DFT results

Q: What does DFT-r2SCAN give for tetragonal yttrium oxyfluoride (space group P4/nmm, No. 129) (+4.5% [110]/[001] shear strain)?
A: The frequency of the lowest Γ-point optical mode (negative values denote imaginary frequencies) is 128.8 1/cm, the mean high-frequency relative permittivity is 3.205 and the polarization-averaged long-wavelength refractive index is 1.790.
As measured, unstrained YOF (tetragonal, P4/nmm) has a refractive index of 1.728 (at 589 nm, middle principal value).

Task: estimate the r2SCAN+rVV10 result for Zn2AlFe9 (space group P-3m1, No. 164).
Answer: formation enthalpy -0.1 eV/atom

Q: What does PET-MAD-S 1.6 (machine-learned potential) give for Rb2Cu2HfS4 (space group C222) (-1.5% uniaxial strain along [001])?
A: The atomic volume is 24 Å³ per atom.

Task: estimate the DFT-PBEsol result for NbAg3S4 (space group P-43m, No. 215).
Answer: bulk modulus 30 GPa

Task: estimate the PET-OMat-S (machine-learned potential) result for LaBa2S3 (space group P-3m1, No. 164).
Answer: formation enthalpy -2.1 eV/atom

Task: estimate the DFT-PBEsol result for CdCoRhSc (space group Imm2, No. 44).
Answer: net spin moment 0.1 μB per atom

Q: What does DFT-HSE06 give for ordered PbSe0.2Te0.8 (space group C2/m, No. 12) ((010) biaxial strain, ε∥ = +3%, ε⊥ = 0)?
A: The mean nearest-neighbour distance is 3.248 Å, the minimum first-shell coordination distance d_min of Se is 3.174 Å and the longest Se–neighbour distance in the first coordination sphere is 3.245 Å.

Task: estimate the MS-PBEl result for ZnAu2CaSr (space group Imm2, No. 44).
Answer: density of electronic states g(E) within roughly 0.2 eV on either side of the Fermi level 0.452 states/eV per atom

Q: What does DFT (LDA) give for rhombohedral cadmium metastannate?
A: The atomic volume is 13 Å³ per atom.

Q: What does DFT-r2SCAN give for ZnCd5SeS3Te2 (space group Cm, No. 8)?
A: The atomic volume is 28 Å³ per atom.

Task: estimate the DFT-r2SCAN result for indium niobate (space group P2/c, No. 13) (under 8 GPa pressure).
Answer: frequency of the lowest Γ-point optical mode (negative values denote imaginary frequencies) 122.4 1/cm

Task: estimate the DFT-r2SCAN result for AuOs2Sc3 (space group P4/mmm, No. 123).
Answer: cell parameter a 3.274 Å, lattice parameter c 9.684 Å, theoretical density 11.40 g/cm³, mean nearest-neighbour distance 2.779 Å and average bond length from Os to its 8 closest atoms 2.777 Å

Q: What does DD-r2SCANH give for Sc2SrSnO6 (space group R3) (on the lattice of Sc2CaSnO6)?
A: The calculated minimum direct band gap is 6.328 eV.

Task: estimate the PBEsol on HSE06 bands + spin-orbit coupling result for ordered Sc0.5In0.5N (space group P3m1, No. 156).
Answer: direction-averaged μe at 300 K 687.7 cm²/Vs, 300 K electron mobility parallel to the basal plane 841.8 cm²/Vs, c-axis electron mobility μn (300 K) 379.5 cm²/Vs, electron mobility parallel to the applied stress at 300 K 841.8 cm²/Vs, electron mobility μe at 300 K averaged over directions normal to the stress axis 610.6 cm²/Vs and Tr(μh)/3 at T = 300 K 17.97 cm²/Vs

Task: estimate the r2SCAN+D4 result for ordered SiTe0.5S1.5 (space group Cm, No. 8) (remark: doubtful: the cell and its end members may not have kept one structure).
Answer: mixing energy relative to SiS2 and SiTe2 in the Ibam structure 26.30 meV atom⁻¹

Q: What does MACE-MPA-0 (machine-learned potential) give for NbSnBa2O6 (space group Fm-3m, No. 225)?
A: The arithmetic mean of the Voigt and Reuss shear moduli is 71.22 GPa, the Hill-averaged Young's modulus is 166.6 GPa, the C11 is 185.7 GPa, the C12 is 33.07 GPa, the C44 is 68.02 GPa and the Poisson's ratio (Voigt–Reuss–Hill average) is 0.169.

Q: What does DFT-HSE06 give for In2Ag2SeTe3 (space group C2, No. 5)?
A: The formation enthalpy is -0.4 eV/atom.

Q: What does DFT-HSE06 give for PtPd2V (space group P4/mmm, No. 123) (-1.6% (100) biaxial strain) (remark: without LO-TO splitting)?
A: The highest Γ-point phonon frequency is 226 1/cm.

Q: What does DFT-r2SCAN give for Ge7C (space group Cm)?
A: The density of electronic states g(E) within roughly 0.2 eV on either side of the Fermi level is 0.051 states/eV per atom.

Q: What does PBEsol+SOC give for SnAgBaNaSe4 (space group I-4, No. 82)?
A: The CBM effective mass is 0.20 m_0.

Q: What does RPA@r2SCAN give for B4PBiSb2 (space group R3m, No. 160)?
A: The formation enthalpy is 0.3 eV/atom.

Task: estimate the DFT (LDA) result for epsilon-zirconium dihydride.
Answer: density of electronic states g(E) within roughly 0.4 eV on either side of the Fermi level 0.218 states/eV per atom

Q: What does DD-r2SCANH give for Ca3PBr3 (space group Pm-3m, No. 221) (in the unit cell of Ca3AsBr3)?
A: The calculated E_gap is 3.2 eV.

Task: estimate the r2SCAN+D4 result for hexagonal mercuric oxide (uniaxial strain ε = +0.8% along [0001]).
Answer: energy relative to the unstrained structure 0.166 meV atom⁻¹ and tension-positive uniaxial stress 0.412 GPa